We ran DFT-LDA on the Bi2 O2 S1 (001) surface (space group Pnnm, orthorhombic) (film thickness 5.7 Å) (remark: doubtful: it includes the strain energy of another functional's geometry) and found that its surface formation energy is 1.08 J/m². We ran r²SCAN on Cl on the N site (next to 2 Hf, 1 Nb and 3 Zr) in Hf1 N4 Nb1 Zr2 (space group P2/m, monoclinic) (site fraction 1/16) and found that its unit cell dimension a is 5.597 Å, its length of lattice vector b is 3.244 Å, its c-axis lattice parameter is 5.627 Å, its average nearest-neighbor distance at the 6-coordinate dopant site is 2.526 Å and its relative change in volume per atom is 3.505 %. When Br substituting for F (2-fold site) in SrYF5 (space group C2/c) (1 in 20) is calculated with WC (remark: doubtful: it includes the strain energy of another functional's geometry), the ΔE_sub is 3.68 eV. We ran SOGGA on a neutral Rh vacancy (next to 2 Co and 10 Rh) in Rh7Co2 (space group P-31m) (27-atom cell) (remark: not the ground state) and found that its near-Fermi-level density of states (DOS, window half-width ≈ 0.4 eV) is 1.570 states/eV per atom, its spin polarization around the Fermi energy is -3.32 %, its total spin moment per cell is 14.46 μ_B and its maximum atom-resolved spin moment is 1.869 μ_B. We ran r²SCAN+SOC on the Al1 As2 Ga4 P3 (11-20) surface (space group R3m, rhombohedral) (film thickness 3.9 Å) and found that its conduction band minimum below the vacuum level is 3.64 eV. We ran r²SCAN on Y3Fe2Co6Ni (space group C2/m) and found that its unit cell dimension a is 8.771 Å, its length of lattice vector b is 5.064 Å and its c-axis lattice parameter is 8.539 Å. We ran vdW-DF3-opt2 on a neutral As monovacancy in As1 Ga6 N2 P3 (space group P3m1, trigonal) (48-atom supercell, referenced to the pure elements) (remark: doubtful) and found that its defect formation energy is 1.99 eV. When P substituting for As in Sc5Co2As (space group Fmmm) (1 in 4) is calculated with r²SCAN, the ΔE_sub is -0.06 eV. When a neutral Ge-on-Pb antisite in Ag2 Ge1 Pb1 S4 (space group Ama2, orthorhombic) (32-atom supercell, referenced to the pure elements) is calculated with PET-MAD-S 1.6 (machine-learned potential), the defect formation energy is 1.34 eV. We ran GGA-PBEsol on the Cu1 Rh1 Se4 (100) surface (space group P2/m, monoclinic) (film thickness 4.8 Å) and found that its surface formation energy is 0.47 J/m². We ran GGA-PBEsol on the cubic BAs (110) surface (space group F-43m, cubic) (film thickness 22.0 Å) and found that its ionization potential is 5.07 eV. When the (010) surface of Zr2Ti3Si4 (space group P21/c) (13.5 Å film) is calculated with r²SCAN+SOC, the calculated E_gap is 0.00 eV. When the Fe1 Ge1 Ta1 (11-20) surface (space group P6_3mc, hexagonal) (film thickness 6.1 Å) is calculated with HSEsol (remark: doubtful), the WF is 4.64 eV. When PtCu2Al (space group I-4m2) is calculated with EAM (force field), the elastic tensor component C44 is 60.87 GPa, the Voigt-Reuss-Hill Poisson ratio ν_VRH is 0.370, the longitudinal wave velocity of the polycrystalline aggregate is 3.999 km s⁻¹, the transverse elastic wave velocity in the polycrystal is 1.816 km s⁻¹ and the elastic-constant Debye temperature TD is 258.2 K. We ran TPSS on a neutral P-on-In antisite (site 1 of 2) in Al3 Ga2 In2 P7 (space group P1, triclinic) (28-atom host supercell) and found that its calculated largest Eg near the Fermi energy is 0.381 eV and its calculated energy gap between occupied and unoccupied states is 0.369 eV. We ran EAM (force field) on Co2 Ni4 Pd1 (space group R-3m, rhombohedral) and found that its frequency of the lowest Γ-point optical mode (negative values denote imaginary frequencies) is 53.71 cm-1. When In on the Hg site in Cd1 Hg1 Se4 Zn2 (space group Pmm2, orthorhombic) (site fraction 1/4) is calculated with r²SCAN+D4+SOC (remark: doubtful: it includes the strain energy of another functional's geometry), the ΔE_sub is 0.08 eV. When In1 O4 Ta1 (space group C2, monoclinic) is calculated with GGA-PBEsol, the CBM effective mass is 1.36 m_e. When a (010) slab of Ga2 Ir1 O6 (around 10 Å in thickness, indices relative to the ordered structure's axes, outermost O exchanged for S) is calculated with r²SCAN (remark: doubtful), the WF is 6.29 eV. We ran GGA-PBEsol on a neutral Li interstitial in ordered Hf0.25Zr0.75O2 (space group I-42m, tetragonal) (24-atom host supercell) and found that its total spin moment per cell is 0.999 μ_B and its maximum atom-resolved spin moment is 0.135 μ_B. We ran r²SCAN on Pb on the Ge site (site 1 of 5) in Ge5 Si2 Sn5 (space group P3m1, trigonal) (site fraction 1/15) and found that its ΔE_sub is 0.62 eV. We ran GGA-PBEsol on the Ba1 Cu2 P4 (010) surface (space group Fddd, orthorhombic) (film thickness 10.0 Å) and found that its surface formation energy is 0.80 J/m². When Sb on the Bi site in Ba1 Bi1 Li1 (space group P6_3/mmc, hexagonal) (site fraction 1/8) is calculated with r²SCAN, the ΔE_sub is -0.34 eV. When Sn substituting for P in Sr2CaP2O8 (space group R-3m) (1 in 8) is calculated with PET-OMat-S (machine-learned potential), the ΔE_sub is 6.55 eV.